- gas-phase reaction Ni(CO)2 → Ni(CO) + CO: a collision-limit estimate on ωB97M(2)//PBE0-D3(BJ) (remark: not checked against measurements) log10 of an upper bound on the high-pressure rate constant in s⁻¹ (200 °C) -5.7, log10 of an upper bound on the high-pressure rate constant in s⁻¹ (300 °C) -1.8, log10 of an upper bound on the high-pressure rate constant in s⁻¹ (400 °C) 0.9